Calculations on the etch step *TiF2 + HF(g) → *TiF2-F + H (on 1 F) (HF splitting its H-F bond; once the site has reacted with 2 HF) on bare anatase TiO2(001) (1.28 nm² slab cell) with r²SCAN+rVV10 (remark: the saddle may be that of another motion; the surface is metastable, as it has a lower form) yield a Bader charge of the reacting O atom at the transition state of -1.14 e, a Bader charge of the reacting Ti atom at the transition state of 2.37 e, a Bader charge of the reacting F atom at the transition state of -0.78 e and a Bader charge of the reacting H atom at the transition state of 0.74 e.
Calculations on the reaction W(CO)6 → W(CO)5* + CO (neutral ligand's displacement) on hydroxylated monoclinic HfO2(-111) with 2.3×10¹⁴ cm⁻² terminal and 2.3×10¹⁴ cm⁻² bridging OH groups (in-plane supercell area 1.31 nm²) with r²SCAN+rVV10 yield a Bader charge of the reacting O atom at the transition state of -1.34 e, a Bader charge of the reacting W atom at the transition state of 1.67 e and a Bader charge of the reacting C atom at the transition state of 0.97 e.
Calculations on the etch step (*O)3SiF + HF(g) → (*O)2SiF2 + *OH (HF breaking the Si-O back bond; biaxially strained by -2%) on α-cristobalite SiO2(101) surface with 4.9 single silanols/nm² (A_cell = 1.57 nm²) with r²SCAN+rVV10 (remark: charges from the smooth valence density) yield a Bader charge of the reacting O atom at the transition state of -1.57 e, a Bader charge of the reacting Si atom at the transition state of 3.27 e, a Bader charge of the reacting F atom at the transition state of -0.80 e and a Bader charge of the reacting H atom at the transition state of 0.69 e.